DFT results

1. Ga$_7$N$_3$As$_4$ (space group R3, No. 146): r2SCAN meta-GGA ΔH$_f$ -0.34 eV per atom
2. Mg$_2$Cd$_2$Te$_3$S (space group Cm, No. 8): SOGGA ΔH$_f$ -0.62 eV per atom
3. Ag$_3$Au$_3$Sn$_4$Sb$_4$ (space group P$\bar{1}$, No. 2): PET-MAD-S 1.6 (machine-learned potential) ΔH$_f$ 0.02 eV per atom
4. InAu3 (space group Fm-3m): r2SCAN meta-GGA ΔH$_f$ -0.10 eV per atom
5. BaSrNi$_2$O$_6$ (space group P$\bar{6}$m2, No. 187): TM ΔH$_f$ -1.86 eV per atom
6. Sr2Mn4Si3Ge (space group Amm2): optB86b-vdW (remark: doubtful: it includes the strain energy of another functional's geometry) ΔH$_f$ -0.21 eV per atom
7. LaTa$_2$Ir$_2$ (space group I4/mmm, No. 139): BLYP (remark: doubtful: it includes the strain energy of another functional's geometry) ΔH$_f$ -0.72 eV per atom
8. IrNiRu2Cu2 (space group C2/m): MACE-MPA-0 (machine-learned potential) ΔH$_f$ 0.13 eV per atom
9. Ir7NiSn4 (space group C2/m): HSE06 hybrid DFT (remark: doubtful: it includes the strain energy of another functional's geometry) ΔH$_f$ -0.12 eV per atom
10. TaNb2Mo9 (space group Immm): optPBE-vdW ΔH$_f$ -0.10 eV per atom
11. SnLaSbO6 (space group P312): MACE-MPA-0 (machine-learned potential) ΔH$_f$ -2.33 eV per atom
12. AgBGeO$_4$ (space group I$\bar{4}$, No. 82): OFR2 (remark: doubtful: it includes the strain energy of another functional's geometry) ΔH$_f$ -1.57 eV per atom
13. PtSnNb2S8 (space group Pm): mBEEF (remark: doubtful: it includes the strain energy of another functional's geometry) ΔH$_f$ -0.68 eV per atom
14. Y2Sc3GaN6 (space group C2/m): PET-MAD-S 1.6 (machine-learned potential) ΔH$_f$ -1.72 eV per atom
15. MnRh$_6$Al$_5$ (space group Cmmm, No. 65): r2SCAN meta-GGA ΔH$_f$ -1.08 eV per atom
16. MoIrAl (space group Imma): GAM ΔH$_f$ -0.29 eV per atom